Task: estimate the PBEsol ΔSCF on r2SCAN+rVV10 geometries result for a C atom (in C9H17N2O3Zr; bonded to 3 H and N; one of 3 alike) of the adsorbed product of the step O-Zr(C5H5)(NMe2)2* + O3 → O-Zr(C5H5)(NMe2)(NMeCH2-OOOH)* (earlier: ZrCp(NMe2)3 binds at O-H and loses NMe2 as HNMe2) on α-cristobalite SiO2(101) surface with 4.9 single silanol groups per nm² (areal coverage of 0.61 per square nanometer) (remark: not checked against measurements; the product may have lower forms).
Answer: C 1s XPS peak shift on the binding-energy scale, referenced to the C site bonded to 3 H and N in the gas-phase ZrCp(NMe2)3 precursor 0.20 eV